First-principles data

* Ba3 Fe3 O12 Sr2 (space group P4/mmm): r2SCAN+U (remark: the magnetic order is undecided) largest atomic moment 3.69 μB, magnetisation 0.52 T, size of the spin polarisation at Fermi level 96 %, lead of parallel spins over the best other order 1 meV per magnetic atom
* Au1 C3 Fe1 N3 (space group Aem2): r2SCAN meta-GGA (remark: the magnetic order is undecided) largest atomic moment 3.22 μB
* RuReO4 (space group P21): r2SCAN meta-GGA largest atomic moment 0.28 μB, magnetisation 0.00 T, size of the spin polarisation at Fermi level 0.0 %, lead of parallel spins over the best other order -12 meV per magnetic atom
* Fe4Co11Cu (space group P-43m): r2SCAN meta-GGA largest atomic moment 2.95 μB, magnetisation 2.11 T, size of the spin polarisation at Fermi level 68 %, lead of parallel spins over the best other order 184 meV per magnetic atom
* F6 Mn1 Pt1 (space group R-3): r2SCAN meta-GGA largest atomic moment 4.07 μB, magnetisation 0.00 T, lead of parallel spins over the best other order -13 meV per magnetic atom
* F4 Fe1 (space group R-3): DFT (PBE) largest atomic moment 2.81 μB, magnetisation 0.00 T, lead of parallel spins over the best other order -22 meV per magnetic atom
* F2 Mn3 O2 (space group P-4m2): r2SCAN+U largest atomic moment 4.05 μB, magnetisation 0.00 T, lead of parallel spins over the best other order -120.7 meV per magnetic atom
* Ba2 La1 Mo1 O6 (space group C2/m): r2SCAN+U largest atomic moment 0.52 μB, magnetisation 0.00 T, lead of parallel spins over the best other order -11 meV per magnetic atom
* Cu3 F12 Tl4 (space group R-3): r2SCAN meta-GGA largest atomic moment 0.72 μB, magnetisation 0.00 T, lead of parallel spins over the best other order -9 meV per magnetic atom
* Co4 K1 Se4 (space group Cmmm): r2SCAN meta-GGA largest atomic moment 2.13 μB, magnetisation 0.00 T, size of the spin polarisation at Fermi level 0.0 %, lead of parallel spins over the best other order -19 meV per magnetic atom
* FeCo2Zn (space group Fm-3m): DFT (PBE) largest atomic moment 2.66 μB, magnetisation 1.24 T, size of the spin polarisation at Fermi level 52 %, lead of parallel spins over the best other order 110 meV per magnetic atom
* Co2 Hf1 Sc1 (space group Fm-3m): r2SCAN meta-GGA largest atomic moment 1.23 μB, magnetisation 0.21 T, size of the spin polarisation at Fermi level 62 %, lead of parallel spins over the best other order 73 meV per magnetic atom
* Ni1 O5 Si1 Ti1 (space group Cc): r2SCAN+U largest atomic moment 1.70 μB, magnetisation 0.00 T, lead of parallel spins over the best other order -1.4 meV per magnetic atom
* Ce1 Fe5 Rh10 (space group I4/mmm): r2SCAN meta-GGA largest atomic moment 3.47 μB, magnetisation 0.00 T, size of the spin polarisation at Fermi level 0.0 %, lead of parallel spins over the best other order -19.5 meV per magnetic atom
* Mn1 Ni1 O6 Sr2 (space group Fm-3m): r2SCAN meta-GGA largest atomic moment 2.57 μB, magnetisation 0.40 T, size of the spin polarisation at Fermi level 4 %, lead of parallel spins over the best other order 23 meV per magnetic atom
* AgRhF6 (space group P-1): r2SCAN meta-GGA largest atomic moment 0.69 μB, magnetisation 0.22 T, lead of parallel spins over the best other order 9 meV per magnetic atom